DFT-r2SCAN predicts that vacancy-assisted bismuth migration in CNb [No. 225] (C-site substitutional–vacancy pair, vacancy also on the C site) has a Bader charge on Bi at the saddle point of -0.61 e, a local magnetic moment on Bi in the transition state of 0 μ_B, a relaxation volume at the saddle point of 29.9 Å³, a shortest Bi–Nb separation in the transition-state geometry of 2.53 angstrom and a shortest Bi–C separation in the transition-state geometry of 2.80 angstrom.